Q: What does rev-vdW-DF2 give for tetragonal Ba3 Br2 O4 Pd2 [I4/mmm, tetragonal]?
A: The ΔH_f is -1.90 eV atom⁻¹.

Q: What does vdW-DF3-opt2 give for α-zirconium nitride iodide?
A: The ΔH_f is -1.53 eV atom⁻¹.

Task: estimate the r2SCAN result for tetragonal Ge1 Mn1 Sc1 [P4/nmm, tetragonal].
Answer: ΔH_f -0.66 eV atom⁻¹

Q: What does r2SCAN+U+rVV10 give for tetragonal Cl5 Cs2 Fe1 [P4/mmm, tetragonal]?
A: The ΔH_f is -1.74 eV atom⁻¹.

Task: estimate the r2SCAN result for monoclinic Sr(SCN)₂ (strontium thiocyanate) [C2/c, monoclinic].
Answer: ΔH_f -0.56 eV atom⁻¹

Q: What does r2SCAN give for orthorhombic C1 Ca2 Co2 Si1 [Immm, orthorhombic]?
A: The ΔH_f is -0.32 eV atom⁻¹.

Task: estimate the r2SCAN result for orthorhombic B1 H5 Mg1 [P2₁2₁2₁, orthorhombic].
Answer: ΔH_f -0.23 eV atom⁻¹

Task: estimate the PBE result for rhombohedral B2 Ba1 Hf1 O6 [R3̄c, rhombohedral].
Answer: ΔH_f -2.96 eV atom⁻¹

Q: What does r2SCAN give for Y2MgZn3 [R-3m]?
A: The ΔH_f is -0.30 eV atom⁻¹.

Q: What does r2SCAN give for rhombohedral Ag2 Al1 F6 Na1 [R3̄, rhombohedral]?
A: The ΔH_f is -2.65 eV atom⁻¹.

Task: estimate the r2SCAN result for tetragonal Au1 Te2 Tl5 [I4/mcm, tetragonal] (NM calculation).
Answer: ΔH_f -0.23 eV atom⁻¹

Task: estimate the r2SCAN result for Ti2Al [P-6m2].
Answer: ΔH_f -0.30 eV atom⁻¹

Task: estimate the r2SCAN+rVV10 result for Bi2HgTe4 [P63mc].
Answer: ΔH_f -0.19 eV atom⁻¹

Task: estimate the r2SCAN result for tetragonal CuO (copper monoxide) [I4/mmm, tetragonal].
Answer: ΔH_f -0.65 eV atom⁻¹
Experiment gives CuO (monoclinic, C2/c) a formation enthalpy of -157.3 kJ/mol.

Task: estimate the r2SCAN+rVV10 result for PbC4F2 [P-1].
Answer: ΔH_f -1.08 eV atom⁻¹

Task: estimate the PBE result for monoclinic Ag1 F10 Mn3 [C2/m, monoclinic].
Answer: ΔH_f -2.23 eV atom⁻¹